DFT results

Formula & Symmetry & Case & Method & E_vac − E_VBM [eV] \\
\hline
AsRuSb(011) slab & Pmn2_1 & outermost layer a half-occupied layer of Sb, subsurface As, from the bulk band edges & r²SCAN & 5.12 \\